DFT (PBEsol) run on Ti₄CN₃ (space group Pm3̄m, cubic) finished: bulk modulus B0 = 294 GPa
DFT (PBEsol) run on NbTa₂C₃ (space group P3̄m1, trigonal) finished: bulk modulus B0 = 336 GPa